DFT results

| Crystal | Space group | Method | Result |
|---|---|---|---|
| ThRu4P12 | Im-3 | DFT-r2SCAN | computed smallest valence-to-conduction band separation at the same k-point 0.51 eV; computed SOC-corrected band gap 0.20 eV |
| Na2LiGaAs2 | Cmce | DFT-r2SCAN | computed smallest valence-to-conduction band separation at the same k-point 1.33 eV |
| Ca2Ta2O7 | C2/m | DFT-r2SCAN | computed smallest valence-to-conduction band separation at the same k-point 5.30 eV; computed SOC-corrected band gap 5.09 eV |
| KMgP3O9 | P-6c2 | DFT-r2SCAN | computed smallest valence-to-conduction band separation at the same k-point 6.04 eV |
| Sr4PbI4 | C2/m | r2SCAN+rVV10 | computed smallest valence-to-conduction band separation at the same k-point 0.47 eV; computed SOC-corrected band gap 0.28 eV |
| BaMgO2 | P3121 | DFT-r2SCAN | computed smallest valence-to-conduction band separation at the same k-point 3.88 eV |
| K4Hf5O12 | P-3m1 | DFT-r2SCAN | computed smallest valence-to-conduction band separation at the same k-point 3.80 eV; computed SOC-corrected band gap 3.80 eV |
| MnGe(BO3)2 | R-3 | r2SCAN+U | computed smallest valence-to-conduction band separation at the same k-point 4.00 eV |